DFT results

compound	space group	case	theory	result
Zr<sub>4</sub>Ti<sub>2</sub>VBi	Amm2, #38	-	SOGGA11	density of states N(E) averaged over approximately E<sub>F</sub> ± 0.2 eV 1.293 states/eV per atom
BaLi<sub>2</sub>GeSSe<sub>3</sub>	P1, #1	-	BEEF-vdW	hole conductivity effective mass (directional harmonic mean) 0.862 mₑ
Nb<sub>3</sub>Al<sub>2</sub>Mo<sub>4</sub>	P-3m1, #164	uniaxial [1-100] strain of -4.5%, laterally clamped	TASK	density of states N(E) averaged over approximately E<sub>F</sub> ± 0.2 eV 0.547 states/eV per atom
Co<sub>4</sub>SiGe	Pmn2<sub>1</sub>, #31	-	DFT-LDA	magnetic moment per atom 0.16 μB per atom